According to r2SCAN, ZnZr5Sb3 in P63/mcm, hexagonal has a DOS within ~0.4 eV of E_F of 0.478 states/eV per atom.
According to r2SCAN+rVV10, a neutral Pt interstitial in TiSnPtS6 in Cm (27-atom cell) has a maximum host-atom displacement of 0.317 Å.
According to PBEsol, a (100)-cut slab of GaAuMg6 (t_film ≈ 7 Å, surface ∥ parent {110}_tet, Li replacing the outermost Mg) has a work function φ of 3.36 eV.
At the HSEsol level, Al2In3P3Sb2 in R3m, rhombohedral shows a calculated smallest direct gap of 0.231 eV.